crystal, space group, case, functional, remark, result
Zr5GeSb3, #193, "Ga_{Ge}, 1 out of 4", r2SCAN meta-GGA, -, lattice parameter a 8.671 angstrom; lattice constant c 5.854 angstrom; mean distance between the dopant and its 8 nearest neighbours 2.775 angstrom; volume change per atom -0.102 %
NiAu2, -, "(001) film, about 13 Å thick, with Cu for the outermost Au", PBEsol+DMFT, -, largest screened d-shell local moment in the paramagnetic phase 0.464 μ_B; maximum short-time (τ = 0) d-shell moment 1.017 μ_B; effective mass enhancement 2.376
NaAlSe2, I-42d, "(110) surface, 4.7 Å film", MVS, -, calculated band gap 3.96 eV
Ba2SnAl, #8, -, MVS, -, average DOS within approximately ±0.4 eV of the Fermi level 0.630 states/eV per atom
quadruple perovskite SrFe4Cu3O12, #204, "neutral V_{Fe}, 40-atom cell, μi = μi(pure element)", DFT (PBEsol), doubtful, formation energy E_f 4.18 eV
WPd3, I4/mmm, "(100) surface, 3.8 Å film", r2SCAN meta-GGA, -, specific surface energy 2.04 J/m2
Tl8S2TeSe, #2, -, DFT (PBEsol), -, bulk modulus 21 GPa
Mn6CoNiP8, #8, -, DFT (PBEsol), -, heat of formation -0.74 eV per atom
CoPTe(010) surface, #29, film 17.4 angstroms in thickness, HSE06 hybrid DFT, -, calculated smallest direct gap 1.308 eV
Mg2Cd4Se3Te3, Cm, "Sb substituting for Mg (next to 3 Se and 1 Te), 1 in 6", r2SCAN+D3(BJ), doubtful: it includes the strain energy of another functional's geometry, ΔE_sub 3.78 eV
Ca2RhPt3, #166, "neutral V_{Ca}, 24-atom cell, μi = μi(pure element)", r2SCAN meta-GGA, -, formation energy E_f 2.84 eV
Mg2Cd3SSe4(11-20) surface, #160, film 6.3 angstroms in thickness, DFT (PBEsol), -, calculated band gap 1.93 eV
WTlOBr4, #2, -, optB88-vdW, -, average DOS within approximately ±0.4 eV of the Fermi level 0.582 states/eV per atom
ScTiAg4, P4/mmm, "(110) surface, 9.7 Å film", HSE12, -, average DOS within approximately ±0.2 eV of the Fermi level 0.312 states/eV per atom; spin polarization P close to the Fermi level -32.76 %; largest atomic spin magnetic moment 1.628 μ_B
HfZr2PtAuNiAl3, #44, -, HSE06 hybrid DFT, -, calculated band gap 0.00 eV
TlCuHfS3, #63, "Br_{S} (3-fold site), 1 out of 18", DFT (PBEsol), doubtful, net spin magnetization integrated over the cell 0.110 μ_B; largest atomic spin magnetic moment 0.020 μ_B
InGaSe2, Pmm2, "sheet, 1 layer", vdW-DF2, -, calculated smallest direct gap 1.044 eV
Mg2Zn2SeTe3, Pm, "Bi substituting for Se, 1 in 4", PET-OMAD-S (machine-learned potential), -, ΔE_sub 2.01 eV
iridium pernitride, #14, "Ag_{Ir}, 1 out of 16", DFT-LDA, doubtful: it includes the strain energy of another functional's geometry, ΔE_sub 2.98 eV
Cu6InO8Cl, #225, "neutral He_{i}, 32-atom host supercell", r2SCAN+D3(BJ)-ATM, -, average DOS within approximately ±0.4 eV of the Fermi level 0.447 states/eV per atom
CsRbBr2F2, #63, -, r2SCAN+D4, -, heat of formation -2.06 eV per atom
Rb2NaScBr6, #87, "neutral Br_{i}, 30-atom host supercell", r2SCAN meta-GGA, -, maximum atomic displacement in the host lattice 1.409 angstrom
CrB-type nickel monoboride, -, "O_{B}, dopant: O, 25%", PBEsol+DMFT, -, largest screened d-shell local moment in the paramagnetic phase 0.168 μ_B; maximum short-time (τ = 0) d-shell moment 1.055 μ_B
Au3Ag, #25, "neutral V_{Ag}, 32-atom host supercell", WC, -, average DOS within approximately ±0.4 eV of the Fermi level 0.270 states/eV per atom